## transition state of the gas-phase ligand exchange Pt(MeCp)(CH3)3 + TiCl4 → Pt(MeCp)(CH3)2Cl + Ti(CH3)Cl3, singlet path
ωB97X-D3(BJ) results
Pt-C distance (breaking bond): 2.86 Å
Pt-C Mayer bond order (breaking bond): 0.14
Ti-Cl distance (breaking bond): 2.35 Å
Ti-Cl Mayer bond order (breaking bond): 0.82
Pt-Cl distance (forming bond): 2.76 Å
Pt-Cl Mayer bond order (forming bond): 0.29

## the aqueous cleavage of the Si-Ge bond of SiH2(GeH3)-GeH3 (a cluster model of SiGe) by HF, 1 further explicit water, etchant at 1 mol/L, associative path
DLPNO-CCSD(T)/CBS//B3LYP-D4 plus ωB97M-V/SMD solvation results
remark: this method missed its lab check; the change with temperature is unreliable; ωB97M-V's barriers for Ge and SiGe are far above those from measured etch rates
log10 of the Eyring rate per bond in s⁻¹ (80 °C, 1 mol/L of etchant): -9.8